Calculated properties

formula & space group & case & method & remark & result \\
\hline
MoB4 & Immm & - & HSE & without LO-TO splitting & highest Γ-point phonon frequency 896 cm⁻¹ \\
K2NiCl5 & I4mm & - & HISS & - & computed band-gap energy 2.02 eV \\
PuRu & Pm-3m & - & AM05 & doubtful & density of states within about 0.2 eV of the Fermi energy 2.480 states/eV per atom; mean Fermi speed 1.650 10⁵ m/s; DOS spin polarization near EF 79.84 %; largest on-site spin moment 4.698 μ_B \\
Cs2TlPO4 & Imm2 & - & HSE & - & computed band-gap energy 4.82 eV \\
Al2GaP2As & I4mm & +1% biaxial strain in the (110) plane & PET-OMAD-S (machine-learned potential) & - & V/N 17.1 Å^3/atom \\
Cs2LuScTe4 & R-3m & - & GGA-PBEsol & - & elastic stiffness coefficient c33 62.53 GPa; elastic stiffness coefficient c44 21.59 GPa; νH 0.253; polycrystalline longitudinal sound velocity 3.102 km/s; transverse sound velocity vt of the polycrystalline aggregate 1.784 km/s; ΘD (elastic) 179.4 K \\
LuCuO3 & Pbcm & applied [010]–[001] shear of +0.75% & GGA-PBEsol & - & harmonic mean of the directional hole effective masses 1.108 m_0; median optical transition energy 2.319 eV; strain energy 0.142 meV per atom; shearing stress 0.480 GPa \\
NaBiTi2O6 & C2/m & - & AM05 & - & structural energy difference relative to the C2/c form 0.350 meV per atom \\
SnGeS3 & - & sheet, +2% biaxial strain in its plane & HSE06@PBE & - & electron affinity (EA) 3.47 eV \\
Sn2NiF6 & P-3 & spins ferromagnetic & BEEF-vdW & doubtful: it includes the strain energy of another functional's geometry & formation energy from the elements -2.12 eV atom⁻¹ \\
TaS2 & R-3m & -1% uniaxial strain along [11-20] & r2SCAN+rVV10 & - & density of states within about 0.2 eV of the Fermi energy 0.488 states/eV per atom; mean Fermi speed 5.430 10⁵ m/s \\
Y3Tl & Pm-3m & - & TPSS & - & computed band-gap energy 0.00 eV \\